Computed values

Al [Fm-3m], in uniaxial strain normal to (110), lateral lattice held by r²SCAN (remark: past the first instability in r2SCAN) -> length of the most stretched Al–Al bond at 18% tensile strain 3.328 angstrom, length of the most stretched Al–Al bond at 21% tensile strain 3.412 angstrom, length of the most stretched Al–Al bond at 24% tensile strain 3.497 angstrom, length of the most stretched Al–Al bond at 27% tensile strain 3.581 angstrom, length of the most stretched Al–Al bond at 30% tensile strain 3.666 angstrom, length of the most stretched Al–Al bond at 33% tensile strain 3.751 angstrom